Simulation summary

We ran WC on the (11-20) surface of Ag2AuIn [P3m1] (4.5 Å film) (remark: doubtful: it includes the strain energy of another functional's geometry) and found that its surface energy is 1.04 J/m².